Calculated properties

ZnAu2Y (space group Fm-3m); r2SCAN; mean Bader basin volume (Y) 13.9 Å³; mean Bader basin volume (Au) 24.6 Å³; mean Bader basin volume (Zn) 15.0 Å³
Pt6FeV3 (space group P21/m); r2SCAN; net magnetic moment 0.03 μB/atom
CoFeGe4 (space group Cmmm); r2SCAN; colour CIELAB (L*) 74; colour CIELAB (a*) 0.00; colour CIELAB (b*) -4; colour CIELAB (C*) 4
Al2Ag2SeS3 (space group C2); r2SCAN shifted to the HSE06 gap; refractive index at long wavelengths 2.31; electronic permittivity 5.33; refractive index at 589 nm 2.41; birefringence at long wavelengths 0.068; birefringence at 589 nm 0.074; Abbe number 16
LuB12 (space group Fm-3m); r2SCAN; permittivity at 633 nm (ε1) 8.3; permittivity at 633 nm (ε2) 4.6
C13H14ClN3O2 (space group P21); r2SCAN + SOC; valence spin splitting 0.00 meV; conduction spin splitting 1 meV
Ga2Ni6Ho3 (space group Im-3m); r2SCAN; plasma frequency 2.20 eV; rms Fermi velocity 2.13 ×10⁵ m/s; resistivity times mean free path 24.8 ×10⁻¹⁶ Ω m²
Sr3In2P4O16 (space group P21/c); r2SCAN + SOC; valence spin splitting 0.00 meV; valence spin splitting coefficient α 0.00 eV Å; conduction spin splitting 0.00 meV; conduction spin splitting coefficient α 0.00 eV Å